Calculated properties

Task: estimate the PBEsol ΔSCF on HSE06 geometries result for an O atom (bonded to 2 Al at 1.85 to 1.93 Å and 2 Ga at 2.09 to 2.23 Å; 2.7 Å from the defect's centre; 1.2 Å into the amorphous Al2O3 from the interface) at interstitial H (charge +1; 0.1 Å into the amorphous Al2O3 from the interface) in a stack of β-Ga2O3(-201) capped with amorphous Al2O3 (remark: atoms' shifts narrowly missed their lab check; one small model of the interface; the glass has partly ordered; includes this model's interface dipole).
Answer: O 1s CLS vs. the mean O 1s line in pristine β-Ga2O3 0.93 eV, initial-state part of the O 1s shift (relative to the mean line inside the β-Ga2O3 without the defect) 0.62 eV and final-state (screening) part of the O 1s shift (relative to the mean line inside the β-Ga2O3 without the defect) 0.31 eV

Task: estimate the rev-vdW-DF2 result for the surface reaction Al(CH3CH(CH2)CH3)Cl(ads) → AlCl(ads) + CH3CH(CH2)CH3(ads) on aluminum-terminated NiAl(100) (remark: this method puts whole depositions too far uphill).
Answer: surface reaction energy ΔE, each adsorbate in its own cell -0.52 eV

Task: estimate the r2SCAN on r2SCAN+rVV10 geometries result for a C atom (in C2H8NSi; bonded to 3 H and N; one of 2 alike) of reacted SiH3(NMe2) (split into C2H8NSi (on Al and N) and H (on Al)) on pristine AlN (10-10) facet (surface coverage 1.08 nm⁻²) (remark: other products may be lower).
Answer: ground-state partial charge on C from Bader analysis 0.26 e, final-state partial charge on C from Bader analysis, including the charge of the core hole -0.83 e and gain in QTAIM electron population of the adsorbate due to the core hole (exaggerates the charge transfer) 0.16

Task: estimate the rev-vdW-DF2 result for MoOBr2 adsorbed on Si-terminated Mo3Si(110) precovered with 11.8 O per nm² (surface cell area 1.35 nm²) (remark: the surface itself rearranges; the layer rearranges into a higher form than its reference, and a lower one may exist; the layer has a lower arrangement that the search missed).
Answer: shortest Mo–Si bond length between adsorbate and surface 2.33 Å, minimum Mo-Mo bond length between adsorbate and surface 2.92 Å, shortest Br–Si bond length between adsorbate and surface 2.46 Å, shortest O–Si bond length between adsorbate and surface 1.70 Å, shortest O–Mo bond length between adsorbate and surface 2.49 Å and d_max(Mo-Br) within the adsorbate 2.62 Å